First-principles data

ferroelectric orthorhombic HfO$_{2}$, pair made of a fluorine dopant on an oxygen site and a nitrogen dopant on an oxygen site, charge -1, spin 1/2, on the O site with 3 Hf at a mean 2.10 Å and the O site with 4 Hf at a mean 2.18 Å, about C1 symmetry, nucleus: Hf with 7 O at 2.06 to 2.20 Å, 3.3 Å from the atom with the most spin by PBEsol on HSE06 geometries (remark: hardly checked against measurements for such a metal; this charge is never the stable one; the electron may be partly the host's own; the orbital term is left out, and may be large; the isotropic part lacks core polarization) => ¹⁷⁷Hf Fermi contact hyperfine interaction -7.71 MHz, ¹⁷⁷Hf dipolar HFC A$_{dip}$ (A∥ = A$_{iso}$ + 2A_dip) 2.84 MHz
HfSiO$_{4}$ (I4$_{1}$/amd, no. 141), pair made of an aluminum dopant on a silicon site and an yttrium dopant on a hafnium site, charge -1, spin 1/2, about Cs symmetry, nucleus: Hf with 8 O at 2.11 to 2.27 Å, 4.27 Å from the atom with the most spin by DD-PBE0 on HSE06 geometries (remark: the isotropic part lacks core polarization) => ¹⁷⁷Hf Fermi contact hyperfine interaction -1.06 MHz, ¹⁷⁷Hf dipolar HFC A$_{dip}$ (A∥ = A$_{iso}$ + 2A_dip) 0.11 MHz
ordered Hf$_{0.5}$Zr$_{0.5}$O$_{2}$ (Pc, no. 7), pair made of a nitrogen dopant on an oxygen site and a nitrogen dopant on an oxygen site, polar orthorhombic phase, Hf and Zr in alternate (001) planes, charge +3, spin 1/2, on the O site with 2 Hf and 1 Zr at a mean 2.11 Å and the O site with 2 Hf and 2 Zr at a mean 2.19 Å, about C1 symmetry, nucleus: Hf with 6 O at 1.96 to 2.35 Å and 2 N at 2.21 to 2.70 Å, 2.7 Å from the atom with the most spin by DD-PBE0 on HSE06 geometries (remark: the isotropic part lacks core polarization) => ¹⁷⁷Hf Fermi contact hyperfine interaction 67.5 MHz, ¹⁷⁷Hf dipolar HFC A$_{dip}$ (A∥ = A$_{iso}$ + 2A_dip) 6.76 MHz